L12 Pd$_3$Co
functional: r²SCAN
calculated density: 11.03 g/cc
energy above the convex hull of competing phases: 34 meV per atom
crystal binding energy relative to isolated atoms: 4.25 eV per atom

VSc$_6$B$_8$N$_3$ (space group P$\bar{3}$m1)
functional: r²SCAN
calculated density: 4.13 g/cc
energy above the convex hull of competing phases: 24 meV per atom
crystal binding energy relative to isolated atoms: 6.44 eV per atom
electronic DOS g(E$_F$): 0.16 per eV per atom

ReTaP$_2$ (space group P$\bar{6}$m2)
functional: r²SCAN
calculated density: 12.04 g/cc
energy above the convex hull of competing phases: 157 meV per atom
crystal binding energy relative to isolated atoms: 6.12 eV per atom
electronic DOS g(E$_F$): 0.49 per eV per atom

Zn$_2$MgSc (space group Fm$\bar{3}$m)
functional: r²SCAN
calculated density: 4.76 g/cc
energy above the convex hull of competing phases: -27 meV per atom
crystal binding energy relative to isolated atoms: 2.50 eV per atom
electronic DOS g(E$_F$): 0.34 per eV per atom

LuS$_2$ (space group Immm)
functional: r²SCAN
calculated density: 6.21 g/cc
crystal binding energy relative to isolated atoms: 5.28 eV per atom

TlBaKGe (space group F$\bar{4}$3m)
functional: r²SCAN
calculated density: 5.55 g/cc
energy above the convex hull of competing phases: 219 meV per atom
crystal binding energy relative to isolated atoms: 2.45 eV per atom
electronic DOS g(E$_F$): 0.09 per eV per atom

RhCoCaO$_4$ (space group Pnma)
functional: r²SCAN
calculated density: 6.27 g/cc
energy above the convex hull of competing phases: 35 meV per atom
crystal binding energy relative to isolated atoms: 5.12 eV per atom

In7GaSe8 (space group R3m)
functional: r²SCAN
calculated density: 5.19 g/cc
energy above the convex hull of competing phases: 8 meV per atom
crystal binding energy relative to isolated atoms: 3.17 eV per atom

Si$_3$O$_6$I (space group C2/m)
functional: r²SCAN
calculated density: 2.56 g/cc
energy above the convex hull of competing phases: 42 meV per atom
crystal binding energy relative to isolated atoms: 5.91 eV per atom

Os$_2$RuZr$_6$ (space group I4/mmm)
functional: r²SCAN
calculated density: 9.92 g/cc
energy above the convex hull of competing phases: 46 meV per atom
crystal binding energy relative to isolated atoms: 6.66 eV per atom
electronic DOS g(E$_F$): 0.93 per eV per atom

lithium azide (space group Pa$\bar{3}$)
functional: r²SCAN
calculated density: 1.90 g/cc
energy above the convex hull of competing phases: 98 meV per atom
crystal binding energy relative to isolated atoms: 4.10 eV per atom
measured: LiN3 (monoclinic, C2/m): density 1.84 g/cm³

Mo(PO4)N (space group P4/n)
functional: r2SCAN+rVV10
calculated density: 4.08 g/cc
energy above the convex hull of competing phases: 47 meV per atom
crystal binding energy relative to isolated atoms: 5.54 eV per atom

Pt$_2$Se$_3$S (space group P$\bar{3}$m1)
functional: r2SCAN+rVV10
calculated density: 8.84 g/cc
energy above the convex hull of competing phases: 10 meV per atom
crystal binding energy relative to isolated atoms: 4.34 eV per atom

Au$_3$RbS$_2$ (space group P$\bar{3}$m1)
functional: r²SCAN
calculated density: 7.27 g/cc
energy above the convex hull of competing phases: -11 meV per atom
crystal binding energy relative to isolated atoms: 3.35 eV per atom

Ir$_5$Si$_3$ (space group R$\bar{3}$m)
functional: r²SCAN
calculated density: 15.14 g/cc
energy above the convex hull of competing phases: 2 meV per atom
crystal binding energy relative to isolated atoms: 6.84 eV per atom
electronic DOS g(E$_F$): 0.31 per eV per atom

AlScDy$_2$TeSe$_5$ (space group Cm)
functional: r2SCAN+D4
calculated density: 6.45 g/cc
energy above the convex hull of competing phases: 60 meV per atom

gallium(I) iodide (space group Cmcm)
functional: r2SCAN+rVV10
calculated density: 5.15 g/cc
energy above the convex hull of competing phases: 78 meV per atom
crystal binding energy relative to isolated atoms: 2.52 eV per atom

Cs7RbSn4Br6Cl18 (space group Cmm2)
functional: r²SCAN
calculated density: 3.65 g/cc
energy above the convex hull of competing phases: 4 meV per atom
crystal binding energy relative to isolated atoms: 3.09 eV per atom

AlGe$_2$N$_4$ (space group I$\bar{4}$2d)
functional: r²SCAN
calculated density: 4.74 g/cc
energy above the convex hull of competing phases: 243 meV per atom
crystal binding energy relative to isolated atoms: 4.67 eV per atom
electronic DOS g(E$_F$): 0.17 per eV per atom

GaLa$_3$O$_6$ (space group Cmc2$_1$)
functional: r²SCAN
calculated density: 6.12 g/cc
energy above the convex hull of competing phases: -6 meV per atom
crystal binding energy relative to isolated atoms: 6.51 eV per atom

V$_3$IrO$_8$ (space group Imm2)
functional: r²SCAN
calculated density: 6.50 g/cc
crystal binding energy relative to isolated atoms: 5.84 eV per atom

Y$_5$SiTe$_5$ (space group C2/m)
functional: r2SCAN+rVV10
calculated density: 5.48 g/cc
energy above the convex hull of competing phases: 0 meV per atom
crystal binding energy relative to isolated atoms: 5.11 eV per atom
electronic DOS g(E$_F$): 0.22 per eV per atom

In6Ga (space group P21/c)
functional: r²SCAN
calculated density: 6.98 g/cc
crystal binding energy relative to isolated atoms: 2.46 eV per atom
electronic DOS g(E$_F$): 0.41 per eV per atom

Rh$_3$BaGe$_2$ (space group P6/mmm)
functional: r²SCAN
calculated density: 8.94 g/cc
energy above the convex hull of competing phases: 6 meV per atom
crystal binding energy relative to isolated atoms: 5.06 eV per atom
electronic DOS g(E$_F$): 0.27 per eV per atom

Hf$_2$CS MAX phase
functional: r²SCAN
calculated density: 11.21 g/cc
energy above the convex hull of competing phases: -45 meV per atom
crystal binding energy relative to isolated atoms: 7.31 eV per atom
electronic DOS g(E$_F$): 0.14 per eV per atom

Cd$_3$Sb$_2$O$_8$ (space group I4$_1$/a)
functional: r²SCAN
calculated density: 7.04 g/cc
energy above the convex hull of competing phases: 47 meV per atom
crystal binding energy relative to isolated atoms: 3.84 eV per atom

Ba5CaGa2N6 (space group P1)
functional: r²SCAN
calculated density: 5.11 g/cc
energy above the convex hull of competing phases: 37 meV per atom
crystal binding energy relative to isolated atoms: 4.03 eV per atom

Ba4Bi2CdZnO12 (space group R-3m)
functional: r2SCAN+rVV10
calculated density: 7.59 g/cc
energy above the convex hull of competing phases: 68 meV per atom
crystal binding energy relative to isolated atoms: 4.50 eV per atom
electronic DOS g(E$_F$): 0.44 per eV per atom

AlV$_5$Ti$_3$ (space group Imm2)
functional: GGA-PBEsol
calculated density: 5.48 g/cc
energy above the convex hull of competing phases: 112 meV per atom
electronic DOS g(E$_F$): 1.39 per eV per atom

CaNiCo2O6 (space group P63/m)
functional: r²SCAN
calculated density: 4.66 g/cc
energy above the convex hull of competing phases: 12 meV per atom
crystal binding energy relative to isolated atoms: 5.01 eV per atom

GaCu$_3$Lu$_2$O$_6$ (space group P6$_3$/mcm)
functional: r2SCAN+U
calculated density: 7.35 g/cc

HfTiO4 (space group Cmmm)
functional: r2SCAN+U
calculated density: 6.99 g/cc
energy above the convex hull of competing phases: 55 meV per atom
measured: HfTiO4 (Pbcn): density 7.21 g/cm³